r2SCAN+rVV10 predicts that Ni6Ga2Cd in C2/m has a calculated bandgap of 0.00 eV.

TPSSh gives Ca4Ti3O10 in I4/mmm a calculated bandgap of 2.82 eV.

HSE06 gives NbSn₄S₈Se₂ in P3m1 (sheared by +3% between the [11-20] and [0001] axes) a calculated bandgap of 0.00 eV.

HSE06 predicts that CaNiN in P4₂/mmc has a calculated bandgap of 0.00 eV.